Calculated properties

Q: What does r2SCAN+rVV10 with HSE06 band edges give for Pnma Co2Si(101) on F-43m CdS(110) (remark: this method failed a lab check: a barrier's change between two metals on one substrate)?
A: The electron barrier is -0.0166 eV and the hole barrier is 2.13 eV.

Task: estimate the r2SCAN+rVV10 result for I4/mcm TiSb2(101) on Pm-3m ErMg(110).
Answer: work of separation 2.27 J/m², shortest distance across 2.71 Å and contact potential 0.528 eV

Q: What does r2SCAN+rVV10 with HSE06 band edges give for the TiO2(101) (rutile structure)/Au(001) interface?
A: The electron barrier is 0.612 eV.
When Au on TiO2 is measured, the Schottky barrier for electrons is 1.1 eV (approximate).

Task: estimate the r2SCAN+rVV10 result for BiIn4As3 (space group P-43m).
Answer: density 6.10 g/cm³, cohesive energy 3.03 eV/atom and states at Fermi level 0.00 per eV per atom

Q: What does r2SCAN+rVV10 give for LiGa(111) deposited on Zr2InN(0001)?
A: The work of separation is 2.18 J/m², the shortest distance across is 2.73 Å and the contact potential is -1.43 eV.

Task: estimate the HSE06 with r2SCAN's spin-orbit shift result for the 2D heterostructure Sb2Te2Se/PbI2.
Answer: calculated lower sheet's gap 2.54 eV and calculated upper sheet's gap 0.762 eV

Task: estimate the r2SCAN+rVV10 result for bcc W(100) deposited on ZrS(001).
Answer: work of separation 2.95 J/m², shortest distance across 2.33 Å and contact potential 0.800 eV

Task: estimate the r2SCAN+rVV10 result for Ta4AlC3(0001) deposited on ZnTe(110) (remark: this method failed a lab check: work of separation).
Answer: work of separation 1.95 J/m²

Q: What does HSE06+SOC give for GaAs/In0.25Ga0.75P, coherently strained to (001)-oriented GaAs?
A: The electron barrier from the first layer into the second is 0.247 eV, the hole barrier from the first layer into the second is 0.367 eV, the calculated first layer's gap is 1.30 eV and the calculated second layer's gap is 1.92 eV.

Task: estimate the r2SCAN+rVV10 with HSE06 band edges result for AlP(111)B on a Na2O(111) substrate, lattice match 3.
Answer: valence offset (film less substrate) 0.277 eV and conduction offset (film less substrate) -1.05 eV

Q: What does r2SCAN+rVV10 with HSE06 band edges give for the 2D heterostructure MoSeTe/ZrS2 (remark: unreliable, as it has next to no gap; this method failed a lab check: barrier for holes)?
A: The hole barrier from the lower sheet into the upper is -1.60 eV.

Q: What does r2SCAN+rVV10 with HSE06 band edges give for Fm-3m NaF(100) on Pm-3m Ca3BiN(100)?
A: The valence offset (film less substrate) is -7.15 eV and the conduction offset (film less substrate) is 0.976 eV.

Q: What does r2SCAN+rVV10 give for NiSi2(111) deposited on CaCl2(010)?
A: The shortest distance across is 2.17 Å and the interface dipole is -0.388 eV.

Q: What does r2SCAN+rVV10 with HSE06 band edges give for LaNbO4(22-1) with a PtTe2(0001) overlayer (remark: this method failed a lab check: a barrier's change between two metals on one substrate)?
A: The electron barrier is 1.99 eV and the hole barrier is 3.27 eV.

Task: estimate the r2SCAN+rVV10 result for Fm-3m HoS(100) on F-43m GaAs(100), fit 2 (remark: this method failed a lab check: work of separation).
Answer: work of separation 1.34 J/m²

Q: What does r2SCAN with HSE06 band edges give for K on CdZnTe2(110) (remark: this method failed a lab check: a barrier's change between two contacts on one III–V crystal; this method failed a lab check: a barrier's change between two nitrides or other such compounds on Si or Ge)?
A: The electron barrier is 0.145 eV and the hole barrier is 1.33 eV.